First-principles data

Within DFT-PBEsol, ordered Al0.5In0.5GaO3 (R3) (in the ScInGa2O6 lattice) (remark: doubtful) is found to have an orientationally averaged effective hole mass (harmonic average) of 1.716 m0.
Within DFT (r2SCAN), cubic HfO2 (Fm-3m) (at 6 GPa) is found to have an orientationally averaged effective hole mass (harmonic average) of 0.707 m0.
CdPbSSe (P3m1) was studied in DFT (r2SCAN), where its orientationally averaged effective hole mass (harmonic average) equals 0.690 m0.
Within DFT (LDA), CuAlI3Br (Cm) is found to have an orientationally averaged effective hole mass (harmonic average) of 0.801 m0.
Within rSCAN, AgAsO3 (R3m) (remark: doubtful) is found to have an orientationally averaged effective hole mass (harmonic average) of 2.756 m0.
SnSi5C6 (Pm) (-0.75% isotropic strain within the (001) plane) was studied in DFT-PBEsol (remark: doubtful), where its orientationally averaged effective hole mass (harmonic average) equals 0.569 m0.
lead scandium niobate (Pb2ScNbO6) (P4/mmm) was studied in DFT-PBE (remark: doubtful), where its orientationally averaged effective hole mass (harmonic average) equals 0.493 m0.
BiGaO3 (Pm-3m) was studied in DFT-PBE (remark: doubtful), where its orientationally averaged effective hole mass (harmonic average) equals 1.382 m0.
Within PBEsol+D3, AlB3N3P (Pmm2) (at 1.5 GPa) (remark: doubtful) is found to have an orientationally averaged effective hole mass (harmonic average) of 0.454 m0.
Within DFT (LDA), InAlO3 (R3) (remark: doubtful) is found to have an orientationally averaged effective hole mass (harmonic average) of 2.598 m0.
Within WC, monoclinic silver carbonate (ε_[010] = -1.6%, uniaxial) (remark: doubtful) is found to have an orientationally averaged effective hole mass (harmonic average) of 1.174 m0.
A 2D sheet of MgSn2O3 was studied in DFT (LDA) (remark: doubtful), where its orientationally averaged effective hole mass (harmonic average) equals 4.705 m0.